Computed values

Within HSE06 ΔSCF on r²SCAN geometries, an In atom (neighbours O at 2.02, 2.11, 2.11 and 2.19 Å; nearest metal Ga at 3.07 Å; 2.5 Å from the defect) at an O vacancy (charge +2; the missing O was bonded to 3 In; nearest metals In at 2.3 Å, In at 2.5 Å, In at 2.6 Å, In at 2.6 Å and Ga at 3.5 Å) in amorphous In-Ga oxide (In:Ga = 3:1) (remark: not checked against measurements; a learned potential made the glass; without the cell's charged background, about 0.2 eV higher per unit of positive charge) is found to have a core-level In 3d binding-energy shift (relative to its element's mean in the defect-free film) of 0.35 eV.
An In atom (neighbours O at 2.06, 2.09, 2.15, 2.17 and 2.19 Å; nearest metal Zn at 2.98 Å; 2.52 Å from the defect) at interstitial H (charge +1; as a hydroxyl; nearest metals In at 2.5 Å, In at 2.7 Å, In at 2.7 Å, Zn at 2.8 Å and Zn at 3.0 Å) in a-InGaZnO (In:Ga:Zn = 5:1:6) was studied in r²SCAN ΔSCF (remark: not checked against measurements; a learned potential made the glass; without the cell's charged background, about 0.2 eV higher per unit of positive charge), where its core-level In 3d binding-energy shift (relative to its element's mean in the defect-free film) equals 0.17 eV.
Within HSE06 ΔSCF on r²SCAN geometries, an In atom (neighbours O at 2.09, 2.17, 2.17, 2.23 and 2.53 Å; H at 1.86 Å; nearest metal Zn at 3.01 Å; 1.86 Å from the defect) at an O vacancy holding one H (charge +1; as H on metal; the missing O was bonded to 2 In and 1 Zn; nearest metals In at 2.1 Å, In at 2.1 Å, Zn at 2.3 Å, Ga at 2.9 Å and Zn at 3.1 Å) in amorphous InGaZnO4 (remark: not checked against measurements; a learned potential made the glass; the structure isn't a minimum in HSE06; without the cell's charged background, about 0.2 eV higher per unit of positive charge) is found to have a core-level In 3d binding-energy shift (relative to its element's mean in the defect-free film) of 0.21 eV.
F in an interstitial position adjacent to H in an interstitial position (F_i–H_i) in bixbyite indium oxide [Ia-3, No. 206] (charge 0, atom: In with 5 O at 2.11 to 2.21 Å and 1 F at 2.14 Å, 2.1 Å from the defect) was studied in PBEsol ΔSCF on r²SCAN geometries (remark: such values missed their lab check, which had only other elements), where its core-level In 3d binding-energy shift (relative to the same site in the perfect crystal) equals 0.08 eV and its core-level In 3d binding-energy shift (relative to the mean over In's sites in the perfect crystal) equals 0.09 eV.
Within r²SCAN ΔSCF, an In atom (neighbours O at 2.18, 2.18, 2.23, 2.25, 2.25 and 2.32 Å; nearest metal Ga at 3.05 Å; 2.59 Å from the defect) at interstitial H (charge +1; as a hydroxyl; nearest metals In at 2.6 Å, In at 2.6 Å, In at 2.7 Å, In at 3.1 Å and In at 3.3 Å) in a-InGaZnO (In:Ga:Zn = 3:1:2) (remark: not checked against measurements; a learned potential made the glass; without the cell's charged background, about 0.2 eV higher per unit of positive charge) is found to have a core-level In 3d binding-energy shift (relative to its element's mean in the defect-free film) of 0.37 eV.
An In atom (neighbours O at 2.06, 2.12, 2.18, 2.31 and 2.63 Å; H at 1.76 Å; nearest metal Ga at 3.12 Å; 1.76 Å from the defect) at an O vacancy holding two H (charge +2; as one H on metal and a hydroxyl; the missing O was bonded to 2 In, 1 Ga and 1 Zn; nearest metals Zn at 2.0 Å, Ga at 2.1 Å, In at 2.5 Å, In at 2.9 Å and Ga at 3.2 Å) in a-InGaZnO (In:Ga:Zn = 1:2:1) was studied in LAK ΔSCF on r²SCAN geometries (remark: not checked against measurements; a learned potential made the glass; without the cell's charged background, about 0.2 eV higher per unit of positive charge), where its core-level In 3d binding-energy shift (relative to its element's mean in the defect-free film) equals 0.08 eV.
An In atom (neighbours O at 2.05, 2.07, 2.11 and 2.31 Å; H at 1.88 Å; nearest metal Ga at 3.12 Å; 1.88 Å from the defect) at an O vacancy holding one H (charge +1; as H on metal; the missing O was bonded to 4 In; nearest metals In at 2.0 Å, In at 2.3 Å, In at 2.5 Å, In at 2.7 Å and In at 3.6 Å) in a-InGaZnO (In:Ga:Zn = 2:1:1) was studied in LAK ΔSCF on r²SCAN geometries (remark: not checked against measurements; a learned potential made the glass; without the cell's charged background, about 0.2 eV higher per unit of positive charge), where its core-level In 3d binding-energy shift (relative to its element's mean in the defect-free film) equals 0.13 eV.
An In atom (with a share of the trapped electrons; neighbours O at 2.11, 2.17, 2.17, 2.37 and 2.41 Å; nearest metal In at 2.70 Å; 3.04 Å from the defect) at interstitial H (charge -1; as a hydroxyl; nearest metals In at 2.6 Å, In at 2.7 Å, Ga at 2.8 Å, In at 2.8 Å and In at 3.0 Å) in amorphous ternary oxide containing indium and gallium in a mole ratio of 1 to 1 was studied in r²SCAN ΔSCF (remark: not checked against measurements; a learned potential made the glass; the structure isn't a minimum in HSE06; metals trap two of the electrons, and in HSE06 such forms are almost never as stable as charge +1; includes a lasting rearrangement of the glass; without the cell's charged background, about 0.2 eV higher per unit of positive charge), where its core-level In 3d binding-energy shift (relative to its element's mean in the defect-free film) equals -0.64 eV.
An In atom (with a share of the trapped electrons; neighbours O at 2.14, 2.19, 2.31 and 2.36 Å; nearest metal In at 2.84 Å; 1.7 Å from the defect) at an O vacancy (charge 0; the missing O was bonded to 2 In and 1 Ga; nearest metals In at 1.7 Å, In at 1.7 Å, Ga at 2.6 Å, Ga at 3.1 Å and Ga at 3.3 Å) in amorphous ternary oxide containing indium and gallium in a mole ratio of 2 to 1 was studied in HSE06 ΔSCF on r²SCAN geometries (remark: not checked against measurements; a learned potential made the glass; it may ionize in a larger cell), where its core-level In 3d binding-energy shift (relative to its element's mean in the defect-free film) equals -0.85 eV.
Within HSE06 ΔSCF on r²SCAN geometries, an In atom (neighbours O at 2.07, 2.10, 2.14, 2.18, 2.19 and 2.29 Å; nearest metal Ga at 3.06 Å) in a-InGaZnO (In:Ga:Zn = 3:1:1) (quenched structure 1, no defects) (remark: not checked against measurements; a learned potential made the glass) is found to have a core-level In 3d binding-energy shift (relative to its element's mean in the defect-free film) of -0.37 eV.
Within LAK ΔSCF on r²SCAN geometries, an In atom (neighbours O at 2.08, 2.11, 2.14, 2.14 and 2.20 Å; nearest metal In at 3.15 Å; 2.43 Å from the defect) at an O vacancy (charge +2; the missing O was bonded to 4 In; nearest metals In at 2.3 Å, In at 2.4 Å, In at 2.4 Å, In at 2.8 Å and In at 3.4 Å) in a-InGaZnO (In:Ga:Zn = 10:1:1) (remark: not checked against measurements; a learned potential made the glass; without the cell's charged background, about 0.2 eV higher per unit of positive charge) is found to have a core-level In 3d binding-energy shift (relative to its element's mean in the defect-free film) of 0.33 eV.
An In atom (neighbours O at 2.09, 2.14, 2.16, 2.16, 2.29 and 2.33 Å; nearest metal Zn at 2.99 Å) in a-InGaZnO (In:Ga:Zn = 4:2:3) (quenched structure 3, no defects) was studied in HSE06 ΔSCF on r²SCAN geometries (remark: not checked against measurements; a learned potential made the glass), where its core-level In 3d binding-energy shift (relative to its element's mean in the defect-free film) equals -0.43 eV.
Within r²SCAN ΔSCF, an In atom (with a share of the trapped electrons; neighbours O at 2.12, 2.16, 2.24, 2.46 and 2.51 Å; nearest metal In at 2.81 Å; 3.75 Å from the defect) at interstitial H (charge -1; as a hydroxyl; nearest metals Ga at 2.3 Å, In at 2.4 Å, In at 2.6 Å, Zn at 2.7 Å and In at 2.7 Å) in a-InGaZnO (In:Ga:Zn = 4:1:1) (remark: not checked against measurements; a learned potential made the glass; metals trap two of the electrons, and in HSE06 such forms are almost never as stable as charge +1; without the cell's charged background, about 0.2 eV higher per unit of positive charge) is found to have a core-level In 3d binding-energy shift (relative to its element's mean in the defect-free film) of -0.42 eV.
A metal with a share of the trapped electrons at an O vacancy holding one H (charge -1; with two electrons trapped on metals) in amorphous In-Ga-Zn oxide (In:Ga:Zn = 1:1:4) was studied in HSE06 ΔSCF on r²SCAN geometries (remark: not checked against measurements; a learned potential made the glass; without the cell's charged background, about 0.2 eV higher per unit of positive charge; most sites may ionize in a larger cell; some sites include a lasting rearrangement of the glass; most sites are probably less stable than at charge +1), where its core-level In 3d binding-energy shift (relative to its element's mean in the defect-free film, mean over 8 sites where that is In) equals -0.55 eV, its core-level In 3d binding-energy shift (relative to its element's mean in the defect-free film, lowest of 8 sites where that is In) equals -1.16 eV, its core-level In 3d binding-energy shift (relative to its element's mean in the defect-free film, highest of 8 sites where that is In) equals -0.02 eV, its core-level Zn 2p binding-energy shift (relative to its element's mean in the defect-free film, mean over 10 sites where that is Zn) equals -0.07 eV, its core-level Zn 2p binding-energy shift (relative to its element's mean in the defect-free film, lowest of 10 sites where that is Zn) equals -0.42 eV and its core-level Zn 2p binding-energy shift (relative to its element's mean in the defect-free film, highest of 10 sites where that is Zn) equals 0.33 eV.
An In atom (with a share of the trapped electrons; neighbours O at 2.20, 2.21, 2.24 and 2.25 Å; nearest metal In at 2.85 Å; 3.6 Å from the defect) at interstitial H (charge -1; as a hydroxyl; nearest metals Ga at 2.4 Å, In at 2.6 Å, In at 2.6 Å, In at 2.6 Å and In at 2.9 Å) in a-InGaZnO (In:Ga:Zn = 2:2:1) was studied in r²SCAN ΔSCF (remark: not checked against measurements; a learned potential made the glass; it may ionize in a larger cell; metals trap two of the electrons, and in HSE06 such forms are almost never as stable as charge +1; without the cell's charged background, about 0.2 eV higher per unit of positive charge), where its core-level In 3d binding-energy shift (relative to its element's mean in the defect-free film) equals -0.54 eV.
Within HSE06 ΔSCF, an In atom (bonded to 5 O at 2.04 to 2.23 Å; 6.5 Å into the amorphous InGaZnO4 from the interface) in a stack of a-Al2O3/a-InGaZnO4 stack (remark: atoms' shifts narrowly missed their lab check; one small model of the interface) is found to have a core-level In 3d binding-energy shift (relative to the mean line inside the amorphous InGaZnO4) of 0.29 eV.
An In atom (neighbours O at 2.10, 2.11, 2.16, 2.19 and 2.20 Å; nearest metal Zn at 2.95 Å) in amorphous ternary oxide containing indium and zinc in a mole ratio of 1 to 3 (quenched structure 1, no defects) was studied in HSE06 ΔSCF on r²SCAN geometries (remark: not checked against measurements; a learned potential made the glass), where its core-level In 3d binding-energy shift (relative to its element's mean in the defect-free film) equals 0.14 eV.
An In atom (with a share of the trapped electrons; neighbours O at 2.23, 2.37, 2.50 and 2.50 Å; nearest metal Zn at 2.98 Å; 2.7 Å from the defect) at interstitial H (charge -1; as a hydroxyl; nearest metals Zn at 2.5 Å, In at 2.7 Å, Ga at 2.8 Å, In at 2.8 Å and In at 3.0 Å) in a-InGaZnO (In:Ga:Zn = 1:3:2) was studied in HSE06 ΔSCF on r²SCAN geometries (remark: not checked against measurements; a learned potential made the glass; metals trap two of the electrons, and in HSE06 such forms are almost never as stable as charge +1; includes a lasting rearrangement of the glass; without the cell's charged background, about 0.2 eV higher per unit of positive charge), where its core-level In 3d binding-energy shift (relative to its element's mean in the defect-free film) equals -0.29 eV.
An In atom (with a share of the trapped electrons; neighbours O at 2.12, 2.17, 2.20 and 2.25 Å; nearest metal In at 2.87 Å; 2.12 Å from the defect) at an O vacancy holding one H (charge -1; as H on metal; the missing O was bonded to 3 In; nearest metals In at 2.1 Å, In at 2.1 Å, In at 2.2 Å, Ga at 3.3 Å and In at 3.3 Å) in amorphous In-Ga-Zn oxide (In:Ga:Zn = 2:1:2) was studied in LAK ΔSCF on r²SCAN geometries (remark: not checked against measurements; a learned potential made the glass; metals trap two of the electrons, and in HSE06 such forms are almost never as stable as charge +1; without the cell's charged background, about 0.2 eV higher per unit of positive charge), where its core-level In 3d binding-energy shift (relative to its element's mean in the defect-free film) equals -0.23 eV.
An In atom (neighbours O at 2.10, 2.11, 2.17, 2.18, 2.22 and 2.49 Å; nearest metal Ga at 2.99 Å) in a-InGaZnO (In:Ga:Zn = 2:3:1) (quenched structure 1, no defects) was studied in LAK ΔSCF on r²SCAN geometries (remark: not checked against measurements; a learned potential made the glass), where its core-level In 3d binding-energy shift (relative to its element's mean in the defect-free film) equals 0.15 eV.